Sr2FeIr4Ge3 in P-4m2, no. 115 (+0.75% [110] uniaxial strain) was studied in PET-OMat-S (machine-learned potential), where its V/N equals 19 Å^3/atom.
Sc4Au3Cu in P4/mmm, no. 123 was studied in r2SCAN, where its V/N equals 19 Å^3/atom.
Within PBEsol, WRuNi2 in I4/mmm, no. 139 is found to have a V/N of 12 Å^3/atom.
Within PET-OMat-S (machine-learned potential), KGeP in R3m is found to have a V/N of 26 Å^3/atom.